Calculated properties

the gas-phase dissociation SiHFBrI⁻ → SiFBrI⁻ + H
functional: ωB97M-V//ωB97X-D3(BJ)
remark: not checked against measurements
dissociation energy at 0 K: 1.58 eV